## V–Lu pair (neutral atoms, isolated), Φ = V/VC, with VC the bare-nucleus Coulomb repulsion, lowest electronic state found
scalar-relativistic r2SCAN results
remark: not checked against measurements; r2SCAN's free V atom has a configuration that isn't the lowest in CCSD(T)
screening function at an interatomic distance of 1.6 Å: 0.000368
screening function at an interatomic distance of 1.8 Å: 9.91e-05
screening function at an interatomic distance of 2 Å: -2.51e-05
screening function at an interatomic distance of 2.2 Å: -0.000121

## W (110), bare, reaction Mo(NtBu)2(NMe2)2 → Mo(NtBu)(NMe2)2* + NtBu* (Mo(NtBu)2(NMe2)2 = bis(tert-butylimido)bis(dimethylamido)molybdenum) at a full inhibitor layer of bis(dimethylamino)dimethylsilane (bound by SiMe2(NMe2)2 → SiC4H12N* + C2H6N*; 1.3 per nm²), in-plane cell area 1.48 nm², pressure of the gas 10 Pa
transition-state theory on optB88-vdW//r2SCAN+rVV10 results
remark: not checked against measurements; from a constrained structure, not a true saddle; the inhibitors move aside, over an unknown barrier; with estimated vibrations
lg(k/s⁻¹) for the reaction starting from the adsorbed state, 250 °C: -42.8

## direct dissociation of CH* to adsorbed C and adsorbed H over Mo(321)
optB88-vdW//rev-vdW-DF2 results
remark: not checked against measurements
surface reaction energy ΔE, each adsorbate in its own cell: -0.19 eV

## amorphous indium-gallium oxide (1:1 In:Ga), O atom (bonded to 1 In and 2 Ga at 1.82 to 2.16 Å) (the lower in coupling of 2 such), non-defective cell, melt-quench realization 1
r2SCAN meta-GGA results
remark: such values missed their lab check; a learned potential made the glass
nuclear quadrupole coupling constant C_Q of ¹⁷O: 4.86 MHz
quadrupolar asymmetry: 0.78

## scission of chemisorbed HF into adsorbed F and H on C54-TiSi2(111) terminated by Si
harmonic transition-state theory on RPBE//rev-vdW-DF2 results
base-10 logarithm of the forward reaction rate constant in s⁻¹ at 200 °C: 7.4
base-10 logarithm of the forward reaction rate constant in s⁻¹ at 300 °C: 8.1
base-10 logarithm of the forward reaction rate constant in s⁻¹ at 400 °C: 8.5
log10 of the reverse rate constant in s⁻¹ at 300 °C, per site at unit coverages: -0.2
log10 of the reaction probability per incident gas molecule at 300 °C: -5.4

## ordered In0.75Al0.25As (P-43m, no. 215), hafnium at the indium position (Hf_In), alloy with an ordered atomic arrangement
r2SCAN+rVV10 with HSE06 band edges results
remark: this method missed its lab check
most positive thermodynamically stable charge state: 1 e
lower end of the stable charge-state range: 0.00 e

## Al2Cu (I4/mcm, no. 140), suspended (100)-oriented film, 1.1 nm in thickness,, 11 atomic planes thick, aluminum outermost on each side, initially 1.09 Å from the aluminum plane beneath, conduction along [001] at 300 K
r2SCAN meta-GGA results
remark: not checked against measurements
width-normalized ballistic conductance at ΔEF = -0.2 eV: 15.0 G₀/nm
width-normalized ballistic conductance at ΔEF = -0.1 eV: 14.5 G₀/nm
width-normalized ballistic conductance at ΔEF = +0.1 eV: 13.6 G₀/nm
width-normalized ballistic conductance at ΔEF = +0.2 eV: 13.7 G₀/nm

## gas-phase dissociation CF2ICF2I⁻ (in loosely held pieces) → CF2ICFI⁻ (as loosely held pieces) + F, parent molecule: tetrafluoro-1,2-diiodoethane
ωB97M-V//ωB97X-D3(BJ) results
remark: not checked against measurements
reaction energy for dissociation at 0 K: 3.55 eV

## TiN (100), bare, reaction TiCl4 → TiCl3* + Cl*, in-plane cell area 1.16 nm², pressure of the gas 10 Pa
transition-state theory on rev-vdW-DF2//r2SCAN+rVV10 results
remark: this method missed its lab check on sticking probabilities; a structure isn't fully relaxed; the path was followed in a higher electronic state; the product can fall back, so it assumes a further step that takes 1 s
log10 of the site-normalized net reaction rate in s⁻¹ at 150 °C, with competing channels neglected: -11.6
log10 of the site-normalized net reaction rate in s⁻¹ at 250 °C, with competing channels neglected: -9.2
log10 of the site-normalized net reaction rate in s⁻¹ at 350 °C, with competing channels neglected: -7.5
log10 of the site-normalized net reaction rate in s⁻¹ at 450 °C, with competing channels neglected: -6.3

## amorphous indium-zinc oxide (1:3 In:Zn), O atom (neighbours Zn at 1.84 Å (which has 3 O), Zn at 1.92 Å (4 O), Zn at 2.01 Å (4 O), Zn at 2.12 Å (5 O); 2.83 Å from the defect) at an O vacancy (charge +2; the missing O was bonded to 2 In and 1 Zn; nearest metals In at 2.3 Å, Zn at 2.3 Å, In at 2.7 Å, Zn at 2.8 Å and Zn at 2.9 Å), broadening = 1 eV, energy calibrated to expt. ZnO peak
r2SCAN with a full core hole results
remark: not checked against measurements; a learned potential made the glass
X-ray absorption cross-section σ at O K-edge peak 1 of 4: 1.00 Mb
absolute height of the 2nd of 4 peaks in the oxygen K-edge absorption spectrum: 0.90 Mb
absolute height of the 3rd of 4 oxygen K-edge absorption peaks: 0.79 Mb
O K-edge NEXAFS peak height (absolute cross section, 4th of 4 peaks): 0.52 Mb

## the gas-phase reaction AlH3 + H2S → AlH2(SH) + H2
transition-state theory on PBE0-D3(BJ) results
remark: not checked against measurements; the barrier from the reactants' complex may be much higher
lg(k′/s⁻¹) at 200 °C and 100 Pa coreactant partial pressure, pseudo-first-order: 5.5
lg(k′/s⁻¹) at 300 °C and 100 Pa coreactant partial pressure, pseudo-first-order: 5.2
lg(k′/s⁻¹) at 400 °C and 100 Pa coreactant partial pressure, pseudo-first-order: 5.0

## gas-phase ion-pair formation e⁻ + Te(SiMe3)F → TeF⁻ + SiMe3⁺ + e⁻
ωB97M-V//ωB97X-D3(BJ) results
remark: not checked against measurements
reaction threshold energy from thermochemistry at 0 K: 6.81 eV

## perovskite SrTiO3 with 7 Sr replaced by Ca in a supercell of 8 formula units, one quasi-random cell, stress-free, space group Pm
DD-PBE0 on r2SCAN+rVV10 geometries results
remark: not checked against measurements
theoretical bandgap energy: 3.85 eV

## substitutional tantalum on an molybdenum site in a-MoN, mean value over the sites sampled
RPBE on r2SCAN geometries results
remark: not checked against measurements; a learned potential made the glass; only 2 sites gave a value; sites were chosen for an easy hop of the host's atom
binding energy to a neighboring Mo vacancy (positive = attractive): 0.22 eV
vacancy-hop activation energy relative to Mo self-diffusion (migration barrier difference minus binding energy): -0.51 eV

## wurtzite AlN containing 2.08 at.% boron relative to total cations, unstressed, one Al47BN48 SQS, uniform polarity inversion across the flat-layer hexagonal state
r2SCAN+rVV10 results
Ps = ΔP/2 along the c axis: 136.0 μC cm⁻²
average anion displacement during polarization switching, measured against the cations: 1.174 Å
effective anion charge averaged over the switching path: -2.97 e

## an isolated pair of neutral Al atoms, lowest electronic state found, head-on collision, by centre-of-mass energy
scalar-relativistic MP2 results
remark: not checked against measurements
r_min(E = 1 eV): 1.871 Å
r_min(E = 3 eV): 1.730 Å
r_min(E = 10 eV): 1.467 Å
r_min(E = 30 eV): 1.133 Å
r_min(E = 100 eV): 0.812 Å
r_min(E = 300 eV): 0.594 Å

## underdense amorphous InGaZnO4 of density 5.24 g/cm³, O atom (bonded to 2 Ga and 1 Zn; 2.67 Å from the defect) at an O vacancy holding one H (charge +1; as H on metal; the missing O was bonded to 2 Ga and 1 Zn; nearest metals Ga at 1.8 Å, Ga at 1.9 Å, Zn at 2.6 Å, Zn at 3.0 Å and Zn at 3.2 Å)
HSE06 on r2SCAN geometries results
remark: such values missed their lab check; a learned potential made the glass; the sign means little, as η is near 1
nuclear quadrupole coupling constant C_Q of ¹⁷O: 5.28 MHz

## F5Nb2 (Im-3m, no. 229)
r2SCAN+rVV10//rev-vdW-DF2 results
remark: not checked against measurements; has imaginary modes; open d shells are described poorly without a U
harmonic-phonon reaction free energy for formation from solid Nb and F2 gas (200 °C, 1 bar): -2.739 eV atom⁻¹
harmonic-phonon reaction free energy for formation from solid Nb and F2 gas (300 °C, 1 bar): -2.679 eV atom⁻¹
harmonic-phonon reaction free energy for formation from solid Nb and F2 gas (400 °C, 1 bar): -2.620 eV atom⁻¹

## baddeleyite-type HfO2, tin-vacancy pair (Sn_Hf–V_O), q = 0, 3-fold coordinated O site, host O–Hf bond lengths 2.04–2.14 Å
r2SCAN meta-GGA results
q_Bader(O) for one atom 2.3 Å from the defect center: -1.29 e
q_Bader(O) for one atom 2.4 Å from the defect center: -1.29 e
q_Bader(O) for one atom 2.5 Å from the defect center: -1.33 e
q_Bader(Hf) for one atom 2.6 Å from the defect center: 2.56 e
q_Bader(O) for one atom 2.6 Å from the defect center: -1.33 e
q_Bader(Hf) for one atom 2.9 Å from the defect center: 2.58 e

## monoclinic (P21/c) Hf0.5Zr0.5O2 with Al on 6.25% of the cation sites and compensating vacancies on 1.56% of the O sites, clamped to the polar phase's (001) plane at -3% biaxial strain, in its own lowest orientation, one quasi-random Hf15Zr15Al2O63 cell
HSE06 on r2SCAN+rVV10 geometries results
remark: not checked against measurements
theoretical bandgap energy (counting any defect levels): 5.30 eV

## bare Cu(111), RuO4 adsorbed on a full inhibitor layer of methanesulfonic acid (bound by MeSO3H → CH3SO3* + ½ H2; 5.4 per nm²), 1.48 nm² cell
transition-state theory on optB88-vdW//r2SCAN+rVV10 results
remark: not checked against measurements; the adsorbed precursor has a lower state, perhaps behind a barrier; the adsorbed precursor is ionized, so this holds only at about one per cell; the inhibitors move aside, over an unknown barrier; the reference layer relaxed to a lower form; with estimated vibrations
Arrhenius parameter Ea of molecular desorption at 250 °C: 0.60 eV
decadic logarithm of the molecular desorption rate constant in s⁻¹ at 150 °C: 8.2
decadic logarithm of the molecular desorption rate constant in s⁻¹ at 250 °C: 9.6
decadic logarithm of the molecular desorption rate constant in s⁻¹ at 350 °C: 10.5

## Si2W (I4/mmm, no. 139), freestanding [001]-oriented nanowire, 0.77 nm in diameter,, wire stoichiometry W9Si18, 27 atoms in the 1D unit cell
r2SCAN meta-GGA results
fraction of bulk bonds broken in the ideal cut (bond cutoff 3.13 Å): 27 %
fraction of atoms with CN < CN_bulk in the ideal bulk-truncated structure: 89 %

## p(2×2) buckled-dimer reconstruction of clean Si(100), band of the Si-N stretch of N bonded to two C, Hf and Si (mixed with the skeletal bend at N bonded to two C, Hf and Si; one mode per cell) at the reacting site after the step Hf(NEtMe)4 → Hf(NEtMe)3* + NEtMe*, cell covering 1.2 square nanometres
DFT (PBEsol) results
remark: the product may have lower forms
harmonic frequency: 607 cm-1

## an O vacancy near the interface of Si4O5N2 on Si(001), 1.9 Å into the amorphous Si4O5N2 from interface 1, total charge 0, reaction: among the atoms of Si-Si + H2O, a step that breaks Si-Si and O-H and forms Si-H and Si-H
HISS results
remark: one path at one site in one model; not checked against measurements
reaction energy: 0.26 eV